near-interface Ge dangling bond (Ge_3 back-bonds) with added OH, GeO₂ on Ge(001), z = 1.4 Å into Ge, with z = 0 at interface 2 | HISS (remark: one site in one model; the site was built around H, so may be tight; a lower structure may be missing; the passivant also bonds to other atoms; its depth differs with its charge; not checked against measurements) | passivation reaction energy (negative if exothermic) exchanging atoms with O2 molecules and H2 molecules (Fermi level at mid-gap of Ge): -2.91 eV | passivation reaction energy (negative if exothermic) from H2O, releasing 1/2 H2 (Fermi level at mid-gap of Ge): -0.15 eV
Si dangling bond with N, N, O back bonds plus an extra OH, near the interface of Si₂N₂O and Si(001), at a depth of 3.4 Å in amorphous Si₂N₂O from interface 2 | HISS (remark: one site in one model; the site was built around H, so may be tight; a lower structure may be missing; the passivant also bonds to other atoms; not checked against measurements) | passivation reaction energy (negative if exothermic) exchanging atoms with O2 molecules and H2 molecules (Fermi level at mid-gap of Si): -3.34 eV | passivation reaction energy (negative if exothermic) from H2O, releasing 1/2 H2 (Fermi level at mid-gap of Si): -0.58 eV
Si dangling bond backed by Si_2O, with added OH, in the interface region of SiO₂ on a Si(001) substrate, z = 1.3 Å into Si, with z = 0 at interface 1 | HISS (remark: one site in one model; the site was built around H, so may be tight; a lower structure may be missing; its depth differs with its charge; not checked against measurements) | passivation reaction energy (negative if exothermic) exchanging atoms with O2 molecules and H2 molecules (Fermi level at mid-gap of Si): -5.03 eV | passivation reaction energy (negative if exothermic) from H2O, releasing 1/2 H2 (Fermi level at mid-gap of Si): -2.27 eV